| crystal | space group | case | theory | remark | surface energy [J/m2] | experiment |
|---|---|---|---|---|---|---|
| WMoC (11-20) | R3m | 4.5 Å thick film | GGA-PBE | - | 3.19 | - |
| zinc blende indium(III) nitride (110) | - | 10.6 Å thick film | revPBE+D3(BJ) | doubtful: it includes the strain energy of another functional's geometry | 1.72 | - |
| FePt2Ni2 (10-11) | R-3m | 6.9 Å thick film | MACE-MPA-0 (machine-learned potential) | - | 2.10 | - |
| MgCd4STe4 (010) | Cm | 4.6 Å thick film | MACE-MPA-0 (machine-learned potential) | - | 0.18 | - |
| LaSO (110) | Cmce | 8.0 Å thick film | r2SCAN meta-GGA | - | 0.97 | - |
| ScAlO3 (scandium aluminate) | C2/m | (001) surface, 19.2 Å thick film | rigid-ion Morse (force field) | - | 1.34 | - |
| TiTaGe2Si2 | F222 | (110) surface, 8.5 Å film | r2SCAN meta-GGA | - | 2.18 | - |
| ordered TiSi0.5Ge0.5 (010) | C2/m | 9.1 Å thick film | r²SCAN+rVV10 | doubtful: it includes the strain energy of another functional's geometry | 1.86 | - |
| gamma-TiCu | P4/nmm | (001) surface, 11.7 Å film | GGA-PBEsol | - | 2.72 | - |
| wolframite-type scandium tantalate (001) | - | 10.3 Å thick film | SevenNet-0+D3(BJ) (machine-learned potential) | - | 1.55 | - |
| MoPt2-type VPt2 (001) | - | 12.6 Å thick film | MEAM (force field) | - | 2.91 | - |
| In3AlGaAs5 (010) | Cm | 6.3 Å thick film | GGA-PBE | doubtful: it includes the strain energy of another functional's geometry | 0.53 | - |
| zinc-blende GaP | F-43m | (110) surface, 9.7 Å film | revPBE | - | 0.65 | surface energy 1.9 J/m² (zinc-blende, (110) face) |
| Ta2CrSi6 | C222 | (001) surface, 19.4 Å film | GGA-PBE | doubtful: it includes the strain energy of another functional's geometry | 2.21 | - |
| GaAlNAs (11-20) | R3m | 7.1 Å thick film | r2SCAN meta-GGA | - | 0.29 | - |
| YScInN3 (11-20) | P3m1 | 6.6 Å thick film | MACE-MPA-0+D3(BJ) (machine-learned potential) | - | 2.14 | - |